Within r²SCAN+U, monoclinic LaCoAlCmO6 [Pm, No. 6] (remark: the magnetic order is undecided) is found to have a largest atom-resolved magnetic moment of 6.46 μB, a μ0M of 0.75 T and an E(lowest non-FM order) − E(FM) of 0.0 meV per magnetic atom.
Within r2SCAN meta-GGA, orthorhombic EuMg2Pd [Cmcm, No. 63] is found to have a largest atom-resolved magnetic moment of 6.84 μB, a μ0M of 0.00 T, a magnitude of the spin polarization at the Fermi level of 0.0 % and an E(lowest non-FM order) − E(FM) of -12 meV per magnetic atom.